{"formula": "ZrO2", "case": "(001)-oriented slab, about 8 Å thick, with S for the outermost O", "xc": "PBE0@PBE", "EA [eV]": 4.28}
{"formula": "In5Ir2", "case": "(001)-oriented slab, about 11 Å thick", "xc": "r²SCAN", "E_vac − EF [eV]": 4.13}
{"formula": "SnCu2S3", "sg": "Imm2", "xc": "GGA-PBEsol", "VRH shear modulus G [GPa]": 28.78, "aggregate Young's modulus Y (VRH) [GPa]": 76.98, "VRH Poisson's ratio": 0.337, "longitudinal wave speed cL in a polycrystal [km s⁻¹]": 4.918, "shear sound speed (polycrystalline) [km s⁻¹]": 2.437, "Debye characteristic temperature from elastic data [K]": 302.4, "lab value": "SnCu2S3 (phase not stated): longitudinal speed of sound 4.95 km/s (298 K, ultrasonic), Debye temperature 214 K"}
{"formula": "Li2YO6I", "sg": "R-3", "case": "Te substituting for I, 1 in 4", "xc": "mBEEF", "net μ_spin per cell [μB]": 1, "largest on-site spin moment [μB]": 0.134}
{"formula": "In3Zn8La3", "sg": "C2/m", "case": "Ga_{In} (8-fold site), 1 in 6", "xc": "GGA-PBEsol", "energy of substitution [eV]": -0.08}
{"formula": "Bi2CaO6", "sg": "P-31m", "xc": "MACE-MPA-0 (machine-learned potential)", "K0 [GPa]": 80}
{"formula": "Ta2SrO6", "case": "(010)-oriented slab, about 8 Å thick (on the ordered crystal's own axes)", "xc": "DFT-LDA", "calculated bandgap energy [eV]": 3.60}
{"formula": "Co2HfB2", "sg": "I4/mmm", "xc": "SevenNet-0 (machine-learned potential)", "K0 [GPa]": 268}
{"formula": "ZnN6", "sg": "C2", "case": "Fe substituting for Zn, 1 in 4", "xc": "HSE", "energy of substitution [eV]": 0.03}
{"formula": "Bi2MgO4", "sg": "C2/m", "case": "(010) facet, 5.0 Å film", "xc": "HSEsol", "EA [eV]": 3.20}
{"formula": "anti-ThCr2Si2-type BiLa2O2", "case": "Ta_{Bi}, 1 in 5", "xc": "vdW-DF3-opt1", "average DOS within approximately ±0.4 eV of the Fermi level [states/eV per atom]": 0.377}
{"formula": "Sc2HfIn3", "sg": "P4/mmm", "case": "neutral In vacancy (next to 4 In and 8 Sc), 24-atom cell", "xc": "r²SCAN+SOC", "average DOS within approximately ±0.4 eV of the Fermi level [states/eV per atom]": 0.798}
{"formula": "InNi2Np2", "sg": "P4/mbm", "case": "(100) facet, 10.5 Å film", "xc": "LDA+SOC", "remark": "not the ground state", "average DOS within approximately ±0.2 eV of the Fermi level [states/eV per atom]": 2.970, "largest on-site spin moment [μB]": 3.272, "magnitude of the largest atomic orbital magnetic moment [μB]": 3.616}
{"formula": "GaCu2Ti3", "sg": "P4/mmm", "case": "Hg_{Ga}, 1 in 4", "xc": "r²SCAN", "average DOS within approximately ±0.4 eV of the Fermi level [states/eV per atom]": 1.071}
{"formula": "TiYNO2", "sg": "I2_12_12_1", "case": "neutral O_{i}, 40-atom cell, from the pure elements", "xc": "SevenNet-l3i5+D3(BJ) (machine-learned potential)", "defect formation energy [eV]": 1.04}
{"formula": "Ge5Si7", "sg": "Pm", "case": "As_{Ge} (site 1 of 5), 1 in 10", "xc": "DFT-LDA", "energy of substitution [eV]": 0.54}